Computed values

crystal, space group, case, method, remark, E − E(I212121 ordering) [meV atom⁻¹]
CdSnAsP, "Ama2, no. 40", "C2 ordered phase, 58% dissimilar pairs", r²SCAN, -, 2.363
CuAlSTe, Ama2, -, GGA-PBEsol, doubtful: it relaxed to a cell whose proportions differ from the given one's by over 8%, 37.11
KAlSeTe, P2221, -, LDA, doubtful: it includes the strain energy of another functional's geometry, -5.264
MgGeSbAs, "P1, no. 1", -, OFR2, doubtful: it includes the strain energy of another functional's geometry, 53.29